crystal	system	theory	remark	molecular adsorption energy (negative if bound) [eV]
methylated a-SiO$_{2}$ slab modeling SiOCH, bearing 2.8 Si-CH$_{3}$ groups and 1.4 OH groups per nm²	CF3C2H4SH adsorbed, simulation cell cross-section 1.45 nm²	optB88-vdW//r2SCAN+rVV10	not checked against measurements; one patch of a glass that a learned potential made; the slab may have a lower form	-0.91
clean Ru(0001)	(1,3-cyclohexadiene)(p-cymene)ruthenium adsorbed on a full inhibitor layer of butanethiol (bound by BuSH → C4H9S* + ½ H2; 5.7 per nm²), less one molecule per cell,, simulation cell cross-section 1.57 nm²	r2SCAN+rVV10	not checked against measurements	-0.79
clean W(110)	(diisopropylamino)silane adsorbed on a full inhibitor layer of aniline (bound by aniline → C6H6N* + ½ H2; 2.0 per nm²), less one molecule per cell,, simulation cell cross-section 1.48 nm²	optB88-vdW//r2SCAN+rVV10	not checked against measurements	-3.12
amorphous Si3N4 with 4.3 NH2 and 4.3 NH per nm²	tricarbonyl(trimethylenemethane)ruthenium adsorbed on a full inhibitor layer of trichloro(propyl)silane (bound by Si(nPr)Cl3 + H* → SiC3H7Cl2* + HCl; 2.6 per nm²), less one molecule per cell,, 1.16 nm² cell	rev-vdW-DF2//r2SCAN+rVV10	not checked against measurements; one patch of a glass that a learned potential made; the slab has a lower form	-0.44